Computed values

Crystal & Symmetry & System & Functional & Remark & Result \\
\hline
Na/1H-MoTe$_{2}$ monolayer with one upper-face Te monovacancy (one Na atom, no substrate) & - & landing site when arriving from above & r2SCAN+rVV10 & - & Bader charge of Na 0.85 e; Hirshfeld moment on Na 0.01 Bohr magnetons; N↑ − N↓ 1 Bohr magnetons; shortest sodium–molybdenum distance 3.30 Å \\
Cl–Nb pair (neutral atoms, isolated) & - & lowest-energy electronic solution found, vs. two non-interacting atoms & scalar-relativistic CCSD(T) & not checked against measurements & pair interaction energy at an interatomic distance of 0.8 Å 294.6 eV; pair interaction energy at an interatomic distance of 0.9 Å 187.7 eV; pair interaction energy at an interatomic distance of 1 Å 118.9 eV; pair interaction energy at an interatomic distance of 1.1 Å 76.84 eV; pair interaction energy at an interatomic distance of 1.2 Å 49.93 eV; pair interaction energy at an interatomic distance of 1.3 Å 31.32 eV \\
aqueous half-reaction [RuO4]⁻ + H2O + e⁻ ⇌ [RuO3(OH)2]²⁻ & - & - & r2SCAN-D4/SMD//B3LYP-D4 with no outer waters and a literature proton hydration energy & the same calculation in ωB97M-V/SMD missed its lab check; the method's mean absolute error on like measurements is 0.26 V & standard reduction potential on the SHE scale -0.03 V \\
SiH$_{2}$OH* dissociation to SiH$_{2}$* + OH* on Si-terminated MoSi$_{2}$(112) (tetragonal phase) & - & - & RPBE//rev-vdW-DF2 & - & E$_{a}$ from the adsorbed reactant 0.08 eV \\
gaseous TiCpH2 & - & name: (cyclopentadienyl)dihydridotitanium & ωB97X-D3(BJ) & - & shortest Ti–C bond length (central atom to ligand) 2.321 Å; largest Ti–C separation between centre and ligand 2.363 Å; r(Ti-H) (center to ligand) 1.758 Å; Cp(centroid)–Ti–H angle 118 deg; hydrogen–titanium–hydrogen angle 124 deg \\
hydrogenated amorphous silicon carbonitride (a-SiCN:H, 39 at.% H, Si$_{36}$N$_{22}$C$_{28}$H$_{54}$ cell) & - & reaction Si-CH3 + HBr → Si-Br + CH4 of one molecule with one Si-CH3 bond, after reaction at a single typical site (originally: bond length 1.86 Å, attacked Si with 2 N and 2 C neighbors, departing C with 3 H and 1 Si at 110°, 110° and 113° to the bond) & r2SCAN+rVV10 & the glass is a bond-switching model & internuclear distance r between the attacked silicon and the bromine of the attacking molecule 2.26 Å \\
V_O–Cl complex near the a-HfO$_{2}$/a-In$_{2}$O$_{3}$ interface & - & within non-crystalline In$_{2}$O$_{3}$, 0.6 Å from interface no. 1 & HSE06 & one site in one model; not checked against measurements & binding energy E$_{b}$ referenced to an isolated Cl atom, positive for a bound state, with the defect charge unchanged at +1 3.23 eV \\
α-cristobalite SiO$_{2}$ (101) with a trimethylsiloxy grafting density of 2.4 nm⁻² and a surface OH density of 2.4 nm⁻² & - & Sn atom (in C4H12N2Sn, which has no bond to the surface; bonded to 2 N) of reacted Sn(NMe2)4 (split into C4H12N2Sn (with no bond to the surface), C2H6N (on Si) and C3H9N (with CH3 from the slab, with no bond to the surface)), coverage 0.61 × 10¹⁴ cm⁻² & r2SCAN+rVV10 & one of several forms of this termination; other products may be lower & distance from Sn to its nearest bonded N neighbour 2.08 Å; Sn-N bond length (max) 2.09 Å; height above the topmost non-hydrogen atom of the adsorbate-free surface 2.3 Å \\
adsorbate-free In$_{2}$O$_{3}$(111) (bixbyite) & - & ligand transfer O* + TiF4 → O-TiF3* + F*, which hands F to a top In atom (originally bonded to 5 O), surface area of 1.78 nm² per cell & transition-state theory on ωB97M-V//r2SCAN+rVV10 & not checked against measurements; a higher saddle may lie on the way; the ligand ends on another atom & log10 k (k in s⁻¹) at 150 °C, starting from the adsorbed state 8.0; log10 k (k in s⁻¹) at 250 °C, starting from the adsorbed state 9.1; log10 k (k in s⁻¹) at 350 °C, starting from the adsorbed state 9.9 \\
clean C54-TiSi$_{2}$(001) & - & reaction MoOCl4 → MoOCl2* + Cl* + Cl* (in which further bonds part too), in-plane cell area 1.57 nm², pressure of the gas 10 Pa & transition-state theory on r2SCAN+rVV10 & this method missed its lab check on sticking probabilities; a lower, reacted state exists; an upper limit; no saddle was found; other bonds change too; the slab has a lower form & base-10 logarithm of the per-site net rate in s⁻¹ at 150 °C, assuming no competing reactions 4.2; base-10 logarithm of the per-site net rate in s⁻¹ at 250 °C, assuming no competing reactions 4.2; base-10 logarithm of the per-site net rate in s⁻¹ at 350 °C, assuming no competing reactions 4.1; base-10 logarithm of the per-site net rate in s⁻¹ at 450 °C, assuming no competing reactions 4.1 \\
breaking of the Si-C bond in a cluster model of SiCN, Si(NH$_{2}$)$_{3}$-CH$_{2}$SiH$_{3}$, on reaction with HF$_{2}$⁻ in the aqueous phase & - & associative attack at 1 molar etchant, with 3 more water molecules included explicitly & LC-ωPBE-D3(BJ)/SMD//B3LYP-D4 & this method missed its lab check; probably overstates the barrier, as another protonated group would leave first & Gibbs energy of activation at 25 °C taken as the largest increase from the reactants or any preceding minimum on or off the reaction path 132.5 kJ/mol; log10 of the pseudo-first-order Eyring rate constant per bond in s⁻¹ at 25 °C and 1 mol/L etchant -10.4 \\
gas-phase dissociative electron attachment e⁻ + InEtCl2 → InEtCl + Cl⁻ & - & - & ωB97M-V//ωB97X-D3(BJ) & not checked against measurements & E$_{th}$ (thermochemical, 0 K) 0.35 eV \\
(100) HfF$_{4}$ & - & reaction Hf* + TMEDA(g) → Hf(TMEDA)* (TMEDA = tetramethylethylenediamine) at a top Hf atom (originally bonded to 6 F), surface area of 1.52 nm² per cell & r2SCAN+rVV10 & not checked against measurements & energy change on ligand uptake -2.07 eV \\
Cl–Zr pair (neutral atoms, isolated) & - & lowest-energy electronic state found & scalar-relativistic r2SCAN & - & E$_{HOMO}$ at R = 1.2 Å -3.55 eV; E$_{HOMO}$ at R = 1.3 Å -3.04 eV; E$_{HOMO}$ at R = 1.4 Å -3.62 eV; E$_{HOMO}$ at R = 1.5 Å -3.58 eV; E$_{HOMO}$ at R = 1.6 Å -3.61 eV; E$_{HOMO}$ at R = 1.8 Å -3.70 eV \\
Rh (elemental rhodium) & #225 & scandium on the rhodium sublattice at the γ$_{us}$ configuration for (111) slip by 1/6[11-2] & RPBE on r2SCAN geometries & not checked against measurements & segregation energy at the site closest to the fault plane (negative = bound) -0.117 eV; E$_{seg}$ at the most stable site near the fault, negative for binding -0.104 eV \\
SiH(CH$_{3}$)$_{2}$ on the (110) surface of tungsten & - & - & rev-vdW-DF2 & - & shortest Si-W distance (adsorbate Si, surface W) 2.56 Å; shortest H-W distance (adsorbate H, surface W) 1.89 Å; d$_{max}$(C-Si) within the adsorbate 1.92 Å; intramolecular Si–H bond length of the adsorbed species 1.66 Å \\